Simulation summary

| crystal | space group | system | method | remark | result |
|---|---|---|---|---|---|
| lithium cuprate | Immm | neutral lithium antisite on the copper site (Li_Cu), simulation box of 25 atoms | r2SCAN+D4 | - | total spin moment ms of the cell 3 μB; maximum local spin moment 0.538 μB |
| VSSe | P63mc | substitutional chlorine on the sulfur site (Cl_S), 1 of 8 replaced | PBE+D3(BJ) | doubtful | total spin moment ms of the cell 2.473 μB |
| CsH2PO4 | P21/m | neutral H vacancy (1-fold site), 32-atom cell | PBEsol | - | total spin moment ms of the cell 1 μB; maximum local spin moment 0.462 μB |
| germanium nitride | P31c | neutral nitrogen vacancy (V_N) (site 2 of 4), simulation box of 28 atoms | PBEsol | doubtful: the moment doesn't fit the electron count, so bands are partly filled on this k-mesh | total spin moment ms of the cell 0.547 μB; maximum local spin moment 0.044 μB |
| Hf2TiVO8 | Pm | neutral V-on-Hf antisite (site 2 of 2), 24-atom cell | r2SCAN | - | total spin moment ms of the cell 3 μB; maximum local spin moment 0.989 μB |
| Mo4STe7 | P3m1 | neutral copper interstitial (Cu_i), simulation box of 36 atoms | optB88-vdW | doubtful | total spin moment ms of the cell 0.002 μB; maximum local spin moment 0.002 μB |
| silicon phosphide | - | neutral silicon antisite on the phosphorus site (Si_P) (site 1 of 3) in a sheet, simulation box of 36 atoms | r2SCAN | - | total spin moment ms of the cell 1 μB; maximum local spin moment 0.263 μB |
| CdMgSSe | P3m1 | In substituting for Cd, 1 in 9 | HSE06 | doubtful | total spin moment ms of the cell 1 μB; maximum local spin moment 0.157 μB |
| In3AlN4 | P3m1 | neutral indium vacancy (V_In) (site 3 of 3), simulation box of 32 atoms | LDA | doubtful: the moment doesn't fit the electron count, so bands are partly filled on this k-mesh | total spin moment ms of the cell 2.86 μB; maximum local spin moment 0.453 μB |
| Ti2Ni2AlP | R3m | neutral Ti vacancy (4-fold site), 24-atom cell | r2SCAN | - | total spin moment ms of the cell 0.003 μB; maximum local spin moment 0.001 μB |
| Cs2Mg2Br3I3 | P-6m2 | neutral Cs vacancy (site 1 of 2), 30-atom cell | LAK | - | total spin moment ms of the cell 1 μB; maximum local spin moment 0.085 μB |
| SnGe3Si2N8 | Pm | C substituting for N (site 1 of 8), 6.25% C | RPBE | - | total spin moment ms of the cell 1 μB; maximum local spin moment 0.245 μB |